Q: What does r2SCAN give for an In atom (bonded to 5 O; 3.69 Å from the defect) at interstitial H (charge -1; as H on metal; nearest metals Ga at 1.6 Å, Ga at 1.8 Å, Ga at 2.6 Å, Zn at 2.7 Å and Zn at 3.4 Å) in low-density amorphous InGaZnO4 (5.24 g/cm³) (remark: such values missed their lab check, which had only other elements; a learned potential made the glass; usually not the lowest form at this charge)?
A: The quadrupole coupling C_Q of ¹¹⁵In is -253 MHz and the field-gradient asymmetry η is 0.69.